| Formula | Space group | Case | Functional | Remark | Result |
|---|---|---|---|---|---|
| Hf3ZrTaS6Se4 | Cm | - | r2SCAN+D3(BJ) | - | heat of formation -1.61 eV atom⁻¹ |
| monoclinic GeO4Si(001) slab | No. 14 | slab thickness = 9.4 Å | GGA-PBEsol | - | surface energy per unit area 1.84 J m-2 |
| monoclinic molybdenum dichloride dioxide | No. 9 | neutral vacancy on the Cl sublattice (V(Cl)) (site 2 of 2), 30-atom supercell | mBEEF | - | calculated largest energy gap near the Fermi level 1.528 eV; calculated gap between the highest occupied and lowest unoccupied levels 0.754 eV |
| tetragonal Ni4P2Ta(001) slab | No. 136 | slab thickness = 5.2 Å | HSE06 hybrid DFT | - | calculated bandgap 0.00 eV |
| Ca2MnO4 | Cmce | neutral O vacancy (6-fold site), 28-atom cell | GGA-PBEsol | not the ground state; doubtful: the moment doesn't fit the electron count, so bands are partly filled on this k-mesh | total magnetization of the cell 13.28 Bohr magnetons; largest atomic spin magnetic moment 3.162 Bohr magnetons |
| monoclinic Al8As8GaInSb2 | No. 5 | - | B1WC | doubtful: it includes the strain energy of another functional's geometry | mixing enthalpy with respect to Imm2 GaAl4As4Sb and Imm2 InAl4As4Sb 0.415 meV atom⁻¹ |
| HfAsP | P4/nmm | (100) surface, 14.3 Å film | DFT-LDA | - | density of electronic states g(E) within roughly 0.2 eV on either side of the Fermi level 0.335 states/eV per atom |
| Cu2InAlTe4 | I-4 | (100) surface, 6.1 Å film | HISS+SOC | - | electron affinity 3.84 eV |
| monoclinic Fe3Li4NbO12 | No. 3 | Co substituting for Fe (Co(Fe)) (site 2 of 3), 1 out of 6 | HSE06 hybrid DFT | not the ground state; doubtful | calculated largest energy gap near the Fermi level 0.961 eV |
| Ti3Sn | Pm-3m | Nb substituting for Sn, 1 in 8 | HSE06 hybrid DFT | - | density of electronic states g(E) within roughly 0.4 eV on either side of the Fermi level 0.860 states/eV per atom |
| MgSe2 | C2/m | (001) surface, 9.7 Å film | GGA-PBEsol | - | calculated Eg^dir 1.365 eV |
| tetragonal Pt7Si2Zr(100) slab | No. 139 | slab thickness = 6.0 Å | r2SCAN+rVV10 | - | vacuum work function 5.14 eV |